Simulation summary

- ordered Si<sub>0.5</sub>Ge<sub>0.2</sub>Sn<sub>0.3</sub> in Imm2, point defect V<sub>Ge</sub><sup>0</sup> (next to 4 Si), supercell size: 30 atoms, reference: pure elements: PBEsol formation energy 3.2 eV
- RhIrMnHf in F-43m, point defect Mn<sub>Rh</sub><sup>0</sup>, supercell size: 32 atoms, reference: pure elements: SevenNet-0 (machine-learned potential) formation energy 1.0 eV
- Zn<sub>2</sub>CaNa<sub>2</sub>O<sub>4</sub> in C2/m, point defect Zn<sub>i</sub><sup>0</sup>, supercell size: 27 atoms, reference: pure elements: HSE06 (remark: doubtful: it includes the strain energy of another functional's geometry) formation energy 2.1 eV
- digallium triselenide in C2/m, point defect V<sub>Se</sub><sup>0</sup> (site 1 of 3), Ga-rich limit, 30-atom supercell: r2SCAN+D3(BJ) formation energy 1.5 eV